Simulation summary

hybrid DFT (HSE06) predicts that an interstitial C atom close to the interface between Al2O3 and 4H-SiC(0001) (4.0 Å from interface 2 on the amorphous Al2O3 side, C face (000-1) of 4H-SiC, q = +2: 1 Al + 2 O bonds, q = -4: 5 Al bonds) (remark: one site in one model; the defect moves or rebonds away from this site; its depth differs with its charge) has an integrated spin density in charge state -4 of 0.00 Bohr magnetons, a shortest interatomic distance from the C atom to a bonded neighbour, Al, charge state -4 of 1.883 Å and an intrinsic atomic orbital (IAO) partial charge of C in charge state -4 of -1.23 e.